First-principles data

Within r2SCAN+rVV10, Cs₅Y₃Cr₂S₁₀ (P3̄m1) is found to have a D_calc of 4.30 g/cm3, an energy relative to competing phases of 41 meV atom⁻¹ and a cohesive energy of 4.52 eV/atom.
Mn3Cr2Se6 (R-3) was studied in r2SCAN, where its net spin moment equals 0.00 μ_B/atom.
Within PBE, full-Heusler LiPd₂Si is found to have a formation energy per atom of -0.69 eV/atom.
CeNi₂Al₅ (Immm) was studied in PBE, where its calculated band gap Eg equals 0.00 eV.
Within PBEsol, Mg₁₂ZrAl₁₆ (I4̄3m) is found to have a net spin moment of 0.00 μ_B/atom.
ZrMnPt₂ (Fm3̄m) was studied in r2SCAN (remark: the magnetic order is undecided), where its largest atom-resolved magnetic moment equals 4.26 μ_B, its μ0M equals 0.00 T, its magnitude of the spin polarisation of the Fermi-level density of states equals 0.0 % and its ferromagnetic stabilization energy relative to the lowest competing magnetic order equals -1 meV per magnetic atom.
Within HSE06, Rb₂LiAlF₆ (R3̄m) is found to have a calculated minimum direct band gap of 9.80 eV.
LaGd3O4Br4 (Amm2) was studied in r2SCAN+D3, where its average volume per atom equals 20.6 Å^3/atom.
Within r2SCAN, Sc₃NiSi₅ (Cmmm) is found to have a formation energy per atom of -0.73 eV/atom.
Within PBE0, ordered Na₀.₂₅Li₀.₇₅Cl (Pm3̄m) is found to have a calculated minimum direct band gap of 7.98 eV, a D_calc of 2.10 g/cm3 and an energy relative to competing phases of 47 meV atom⁻¹.
Na₂CuBP₂ (Ibam) was studied in r2SCAN+rVV10, where its D_calc equals 3.26 g/cm3, its energy relative to competing phases equals 235 meV atom⁻¹ and its cohesive energy equals 3.53 eV/atom.
Within r2SCAN+rVV10, CsMgAs (P4/nmm) is found to have an average volume per atom of 30.2 Å^3/atom.